With optB88-vdW//rev-vdW-DF2, we obtain for CCHCHC adsorbed on Rh(111) precovered with 6.0 O per nm² (1.01 nm² cell) (remark: the same calculation in rev-vdW-DF2 missed its lab check on clean surfaces) a formation energy (against CH4(g) and H2(g)) of 5.04 eV and a change in adsorption energy from the clean surface (positive if weaker) of 0.90 eV.